First-principles data

We ran DFT (r2SCAN) on the Mg-Ni-Cu compound Mg3Ni2Cu (#65) and found that its ⟨V_Bader⟩(Mg) is 5.5 Å³, its ⟨V_Bader⟩(Ni) is 23.2 Å³ and its ⟨V_Bader⟩(Cu) is 22.2 Å³.

When C4H14CoN2O6P2 (#15) is calculated with r2SCAN+rVV10, the ⟨V_Bader⟩(N) is 11.0 Å³, the ⟨V_Bader⟩(H) is 5.8 Å³, the ⟨V_Bader⟩(Co) is 11.9 Å³, the ⟨V_Bader⟩(C) is 7.9 Å³, the ⟨V_Bader⟩(P) is 3.7 Å³ and the ⟨V_Bader⟩(O) is 18.1 Å³.

When yttrium nickel aluminum sulfide (Y3NiAlS7) (#173) is calculated with DFT (r2SCAN), the ⟨V_Bader⟩(Y) is 14.5 Å³, the ⟨V_Bader⟩(Ni) is 10.4 Å³, the ⟨V_Bader⟩(Al) is 4.9 Å³ and the ⟨V_Bader⟩(S) is 26.5 Å³.

When lanthanum aluminum germanide (La4AlGe3) (#25) is calculated with DFT (r2SCAN), the ⟨V_Bader⟩(La) is 26.5 Å³, the ⟨V_Bader⟩(Al) is 24.5 Å³ and the ⟨V_Bader⟩(Ge) is 30.2 Å³.